Simulation summary

formula & symmetry & system & theory & remark & result & observed \\
\hline
Cu3VSe2Te2 & Cmm2 & neutral V-on-Te antisite, 32-atom cell & DFT-r2SCAN & - & calculated widest gap near the Fermi level 0.573 eV; calculated gap between filled and empty levels 0.573 eV & - \\
CsLaTe2 & R3m & Bi substituting for Te (site 1 of 2), 1 in 14 & BLYP & doubtful: it includes the strain energy of another functional's geometry & substitution energy 2.6 eV & - \\
MgBeSn2As4 & I-4 & (100) surface, 8.7 Å film & MACE-MPA-0 (machine-learned potential) & - & surface energy 0.7 J/m² & - \\
kullerudite (nickel diselenide) & - & (100) surface, 7.3 Å thick & MS-PBEl & - & work function 4.8 eV & - \\
bridgmanite (magnesium metasilicate) & - & - & DFT-HSE06 & - & calculated widest gap near the Fermi level 8.047 eV; calculated gap between filled and empty levels 8.047 eV & MgSiO3 (enstatite, Pbca): band gap = 8.8 eV (300 K, normal-incidence specular reflectance) \\
CaLa2Zn & Immm & - & DFT-PBEsol & - & transverse speed of sound in a polycrystal 1.880 km/s; elastic Debye temperature 200.7 K & - \\
Pd4Cu3Al2 & P-3m1 & - & DFT-r2SCAN & - & lattice constant a 4.196 Å; lattice constant c 7.893 Å; density 9.249 g/cm³; mean distance to the nearest neighbour 2.539 Å; shortest distance between two atoms 2.504 Å & - \\
CrFeSb4 & P2/m & (110) surface, 11.1 Å thick & DFT-r2SCAN & - & surface energy 0.6 J/m² & - \\
Pu2Ni2Sn & P4/mbm & - & DFT-HSE06 & not the ground state & calculated band gap 0.0 eV & - \\
Sr2Ga3 & Cmcm & neutral Sr vacancy (7-fold site), 50-atom cell & DFT-HSE06 & - & density of states within about 0.4 eV of the Fermi level 0.483 states/eV per atom & - \\
LaCuO3 & Pbcm & (110) surface, 7.6 Å thick & r²SCAN+D3(BJ) & - & surface energy 1.3 J/m² & - \\
Sr2SnI6 & C2/m & - & r²SCAN+rVV10 & - & hole mass (harmonic mean over directions) 1.182 m_e & - \\
Sr2CuO3 & Immm & Mg substituting for Cu, 1 in 5 & r²SCAN+SOC & doubtful: it includes the strain energy of another functional's geometry & substitution energy -2.7 eV & - \\
Ru2PtAl3 & Cmmm & Zn-on-Al substitution (14-fold site), site fraction 1/12 & DFT-r2SCAN & - & substitution energy 1.7 eV & - \\
Zn3Ta2O8 & C2/c & Cr-on-Ta substitution, site fraction 1/4 & DFT-r2SCAN & doubtful & substitution energy 5.0 eV & - \\
Zr4AgAu3Zn8 & Imm2 & - & PET-OMAD-S (machine-learned potential) & - & volume 16 Å³ per atom & - \\
MnNi3Se4 & P-43m & - & MS1 & - & density of states within about 0.4 eV of the Fermi level 0.630 states/eV per atom & - \\
PtNi2Ag3O6 & C2/m & neutral Ni-on-Ag antisite defect (site 1 of 2), relative to the pure elements, supercell of 36 atoms & DFT-PBEsol & doubtful & defect formation energy 0.1 eV & - \\
NaRuBi2O6 & R3 & neutral Ru-on-Bi antisite (site 1 of 2), 30-atom cell, from the pure elements & MS0 & doubtful: it includes the strain energy of another functional's geometry & defect formation energy 1.1 eV & - \\
fluorite-type PtSn2 & Fm-3m & Lu substituting for Pt, 1 in 8 & r²SCAN+SOC & doubtful: it includes the strain energy of another functional's geometry & substitution energy 1.8 eV & - \\
Fe3Ir & P4/mmm & - & DFT-r2SCAN & - & density of states within about 0.4 eV of the Fermi level 0.443 states/eV per atom; spin polarisation near the Fermi level -22.82 %; largest spin moment on one atom 2.974 μB & - \\
Ag5Ga4 & I4/mmm & (110) surface, 14.0 Å thick & AM05 & doubtful & density of states within about 0.2 eV of the Fermi level 0.296 states/eV per atom & - \\
Ta2NbW5 & P-4m2 & - & r²SCAN+SOC & - & density of states within about 0.4 eV of the Fermi level 0.528 states/eV per atom & - \\
MnFe2F8 & I-42m & (101) surface, 8.7 Å thick & LDA+U & not the ground state & largest spin moment on one atom 4.684 μB & - \\